Calculated properties

According to hybrid DFT (HSE06), MgMnBr6 (P312) has a m$_{e}$* of 0.91 m_e. At the r²SCAN+rVV10 level, C$_{24}$H$_{15}$F$_{6}$O$_{8}$BiS$_{8}$ (P-1) shows a m$_{e}$* of 2.37 m_e.